formula	symmetry	functional	result
Ag3Zn2Ga	Cmcm, no. 63	r2SCAN meta-GGA	Ga quadrupolar coupling constant C_Q (absolute value) 6.60 MHz; Ga NQR frequency ν_NQR (highest line) 3.56 MHz
BaNi2F8	C2	r2SCAN+U	Ni quadrupolar coupling constant C_Q (absolute value) 24.8 MHz; Ni NQR frequency ν_NQR (highest line) 12.6 MHz
CoRuS2	P-4m2, no. 115	r2SCAN+rVV10	Ru quadrupolar coupling constant C_Q (absolute value) 8.68 MHz; Ru NQR frequency ν_NQR (highest line) 2.60 MHz; sulfur electric field gradient (V_zz) -4.71 ×10²¹ V/m²; η_Q(S) 0.05; S quadrupolar coupling constant C_Q (absolute value) 7.91 MHz; S NQR frequency ν_NQR (highest line) 3.96 MHz
BaAg2GeTe3S	P1, no. 1	r2SCAN+rVV10	Ge quadrupolar coupling constant C_Q (absolute value) 7.94 MHz; Ge NQR frequency ν_NQR (highest line) 1.27 MHz; sulfur electric field gradient (V_zz) 12.7 ×10²¹ V/m²; η_Q(S) 0.67; S quadrupolar coupling constant C_Q (absolute value) 21.2 MHz; S NQR frequency ν_NQR (highest line) 11.4 MHz
BaPb2O2Te	P21/m	r2SCAN+rVV10	O quadrupolar coupling constant C_Q (absolute value) 3.74 MHz; O NQR frequency ν_NQR (highest line) 1.04 MHz; tellurium electric field gradient (V_zz) -16.6 ×10²¹ V/m²; η_Q(Te) 0.28
ScZr2Al	I4/mmm, no. 139	r2SCAN meta-GGA	Zr quadrupolar coupling constant C_Q (absolute value) 3.11 MHz; Zr NQR frequency ν_NQR (highest line) 0.932 MHz; aluminum electric field gradient (V_zz) 0.44 ×10²¹ V/m²; η_Q(Al) 0.00; Al quadrupolar coupling constant C_Q (absolute value) 1.57 MHz; Al NQR frequency ν_NQR (highest line) 0.471 MHz
kaliochalcite (KCu2H3S2O10)	-	r2SCAN+U	Cu quadrupolar coupling constant C_Q (absolute value) 106 MHz; Cu NQR frequency ν_NQR (highest line) 52.8 MHz; sulfur electric field gradient (V_zz) -2.24 ×10²¹ V/m²; η_Q(S) 0.83; S quadrupolar coupling constant C_Q (absolute value) 3.76 MHz; S NQR frequency ν_NQR (highest line) 2.08 MHz
K2Hg3Ge2S8	Aea2, no. 41	r2SCAN+rVV10	Ge quadrupolar coupling constant C_Q (absolute value) 16.9 MHz; Ge NQR frequency ν_NQR (highest line) 2.64 MHz
La3IrAl3Sn2	P-62m	r2SCAN meta-GGA	Al quadrupolar coupling constant C_Q (absolute value) 9.75 MHz; Al NQR frequency ν_NQR (highest line) 2.93 MHz; tin electric field gradient (V_zz) -22.3 ×10²¹ V/m²; η_Q(Sn) 0.00
NaTaTeO6	P-31c	r2SCAN meta-GGA	O quadrupolar coupling constant C_Q (absolute value) 5.73 MHz; O NQR frequency ν_NQR (highest line) 1.70 MHz
Cs2Au2ThSe4	C2/m	r2SCAN+rVV10	Th quadrupolar coupling constant C_Q (absolute value) 1308 MHz; Th NQR frequency ν_NQR (highest line) 389 MHz
C28H38Br2Cu2N2P2PtS2	P-1, no. 2	r2SCAN+rVV10	S quadrupolar coupling constant C_Q (absolute value) 38.4 MHz; S NQR frequency ν_NQR (highest line) 21.0 MHz; bromine electric field gradient (V_zz) -14.6 ×10²¹ V/m²; η_Q(Br) 0.09; Br quadrupolar coupling constant C_Q (absolute value) 109 MHz; Br NQR frequency ν_NQR (highest line) 54.4 MHz
Sr2Ni2Sn2N	C2/m	r2SCAN meta-GGA	Ni quadrupolar coupling constant C_Q (absolute value) 8.43 MHz; Ni NQR frequency ν_NQR (highest line) 4.69 MHz; tin electric field gradient (V_zz) 13.5 ×10²¹ V/m²; η_Q(Sn) 0.06; nitrogen electric field gradient (V_zz) -1.71 ×10²¹ V/m²; η_Q(N) 0.12
K2PdBrCl3	Amm2, no. 38	r2SCAN+rVV10	Br quadrupolar coupling constant C_Q (absolute value) 297 MHz; Br NQR frequency ν_NQR (highest line) 149 MHz
TiPd2Al3	P4/mmm, no. 123	r2SCAN meta-GGA	Pd quadrupolar coupling constant C_Q (absolute value) 35.9 MHz; Pd NQR frequency ν_NQR (highest line) 10.8 MHz
La2Ni4ZnSb3	P-4m2, no. 115	r2SCAN meta-GGA	Zn quadrupolar coupling constant C_Q (absolute value) 2.11 MHz; Zn NQR frequency ν_NQR (highest line) 0.633 MHz